| Crystal | Space group | System | Theory | Remark | Result |
|---|---|---|---|---|---|
| gaseous Si(SiMe3)Cl2 | - | name: dichloro(trimethylsilyl)silicon | binary-encounter-Bethe (BEB) theory on G0W0 levels//ωB97X-D3(BJ) | not checked against measurements | total EI cross section (70 eV) 23.5 Å²; total EI cross section (100 eV) 22.2 Å²; total EI cross section (200 eV) 16.9 Å²; total EI cross section (500 eV) 9.57 Å²; total EI cross section (1000 eV) 5.71 Å² |
| alpha-quartz SiO2 | P3221 | S on O's site next to interstitial Cu, charge 0, spin 1/2, about C1 symmetry, nucleus: S with 2 Si at 2.04 to 2.42 Å and 1 Cu at 2.22 Å, part of the defect, 2.22 Å from the atom with the most spin | DD-PBE0 on HSE06 geometries | this charge is never the stable one; the isotropic part lacks core polarization | isotropic ³³S hyperfine constant 84.2 MHz; dipolar part T of the ³³S hyperfine tensor (A∥ = A_iso + 2T) 23.9 MHz |
| gallium antimonide | F4̄3m | knocked-on antimony atom, struck atom bonded to 4 Ga, 15.7 eV transferred, single event, 144 atoms per cell, 0 K, initial momentum ~3° off [110] and 33° off the direction to a bonded atom, Sb lying 4.3 Å downrange at a lateral offset of 0.2 Å | r2SCAN | not checked against measurements | total formation energy of the relaxed residual defects 3.77 eV |
| Ir(EtCp)(CO)2 + CH₃ → Ir(cyclo[C(CHCH₃)CHCHCHCH])(CO)₂ + CH₄ (gas-phase abstraction) | - | - | PW6B95-D3(BJ)//ωB97X-D3(BJ) | the same calculation in ωB97M-V missed its lab check on transition metals' reaction enthalpies | enthalpy change from reactants to products at 298 K -79.3 kJ mol⁻¹ |
| silicon carbide | P6₃mc | Si-site Sc at the C core of the vacancy-type Frank partial dislocation, 4H polytype, b = 1/4[0001], line direction ⟨11-20⟩, fault plane (0001), lowest-energy core found, one defect every 12.3 Å along the line | r2SCAN | this method missed its lab check in Si; the clean core has a lower form, which was corrected for | defect–dislocation binding energy for q = -1, positive for attraction 2.43 eV; defect–dislocation binding energy for q = 0, positive for attraction 3.33 eV |
| amorphous phase of In-Ga-Zn-O with 3:1:2 cation stoichiometry | - | Zn atom (bonded to 3 O; to 4 O without the defect; 3.40 Å from the defect) at an O vacancy (charge +2; the missing O was bonded to 2 In, 1 Ga and 1 Zn; nearest metals In at 1.9 Å, Ga at 2.0 Å, In at 2.6 Å, In at 2.9 Å and Zn at 3.2 Å) | r2SCAN | such values missed their lab check; a learned potential made the glass; includes a lasting rearrangement of the glass | C_Q(⁶⁷Zn) 46.1 MHz; asymmetry η_Q of the quadrupole coupling tensor 0.52 |
| gas-phase dissociative electron attachment e⁻ + BMe2(Me-amd) → BMe2 + Me-amd⁻ | - | Me-amd: N,N'-dimethylacetamidinato | CCSD(T)//ωB97X-D3(BJ) | not checked against measurements | thermochemical threshold E_th(0 K) 3.41 eV |
| CH_ads + O_ads → OH_ads + C_ads on the (100) surface of rhodium | - | - | optB88-vdW//rev-vdW-DF2 | the same calculation in rev-vdW-DF2 missed its lab check | activation energy relative to the separately adsorbed reactants 1.72 eV |